Computed values

1. L12 NbRu3 (space group Pm-3m), Sc substituting for Nb, 1 in 8: AM05 (remark: doubtful: it includes the strain energy of another functional's geometry) energy of substitution 0.52 eV
2. Ti6CN5 (space group P-3m1), B substituting for N (site 3 of 3), 1 in 20: DFT-HSE06 energy of substitution 2.28 eV
3. InLa₂O₆Sc (space group P2₁/c), point defect Sn_In, 1 out of 4: MACE-MPA-0 (machine-learned potential) energy of substitution 0.17 eV
4. Ti3SnO8 (space group P2), P substituting for O (site 2 of 4), 1 in 16: MACE-MPA-0 (machine-learned potential) energy of substitution 6.47 eV
5. CV₃Zr₃ (space group Fd3̄m), point defect Si_C, 1 out of 4: DFT-PBEsol energy of substitution 1.78 eV
6. Cr₄Te₈V (space group P3̄m1), point defect Ti_Cr (8-fold site), 1 out of 8: DFT-r2SCAN energy of substitution -1.28 eV
7. BBaF₂GaO₃ (space group P6₃/m), point defect Zn_Ga, 1 out of 6: vdW-DF-C09 (remark: doubtful: it includes the strain energy of another functional's geometry) energy of substitution 3.13 eV
8. Mg2GeO4 (space group I41/amd), Ti substituting for Mg, 1 in 8: MS-B86bl (remark: doubtful: it includes the strain energy of another functional's geometry) energy of substitution 1.46 eV
9. NiRuSi (space group P3m1), point defect Zn_Ni (next to 3 Ni, 6 Ru and 5 Si), 1 out of 12: r2SCAN+rVV10 (remark: doubtful: it includes the strain energy of another functional's geometry) energy of substitution 1.12 eV
10. Ca₅Ge₃ (space group I4/mcm), point defect Sb_Ge (8-fold site), 1 out of 12: MS-PBEl (remark: doubtful: it includes the strain energy of another functional's geometry) energy of substitution -1.39 eV
11. Ba5Bi2O2 (space group P4/mmm), As substituting for Bi (12-fold site), 1 in 8: MACE-MPA-0 (machine-learned potential) energy of substitution 0.12 eV
12. Cu2HgSiSe4 (space group Pmn21), Mo substituting for Cu, 1 in 8: SevenNet-0 (machine-learned potential) energy of substitution 1.10 eV